{"compound": "Nd5Sb3", "space_group": "P63/mcm", "method": "DFT-r2SCAN", "phonon energy at 50% accumulation of the 77 K electrical resistivity [meV]": 10}
{"compound": "ZrSnTe", "space_group": "P4/nmm", "method": "DFT-r2SCAN", "phonon energy at 50% accumulation of the 77 K electrical resistivity [meV]": 14}